crystal, symmetry, system, theory, remark, result
Te4 Tl4 Zr1, "C2/m, monoclinic", "point defect I(Te) (next to 4 Tl and 2 Zr), 1 of 12 replaced", DFT (LDA), doubtful: it includes the strain energy of another functional's geometry, substitution energy -0.61 eV
CaGe2O5, Pbam, "Se substituting for O (site 4 of 4), 1 in 20", BEEF-vdW, -, theoretical widest gap near the Fermi level 1.369 eV; theoretical gap between filled and empty levels 1.369 eV
HfZrTiIn, Pmmm, -, PET-OMat-S (machine-learned potential), -, volume 20.8 Å³ per atom
CaZn4Ge3, P4/mmm, "neutral Ca vacancy, 32-atom cell, from the pure elements", DFT-HSE06, doubtful: it includes the strain energy of another functional's geometry, formation energy 2.08 eV